Calculated properties

* NiAs-type palladium antimonide, Zn_{Pd}, 1/16 substitution: PET-MAD-S 1.6 (machine-learned potential) substitutional energy 0.85 eV